r2SCAN gives Sc3As2S (space group Immm) a d_NN(Sc–S) of 2.69 Å and a d_NN(Sc–As) of 2.70 Å.